Computed values

Ta₂VO₆ [C2/m], temperature: 600 K by r2SCAN+U => median mean free path (MFP) of heat-conducting phonons 9.6 nm, median heat-carrier speed 2.8 km/s, κ-weighted median phonon relaxation time 3.4 ps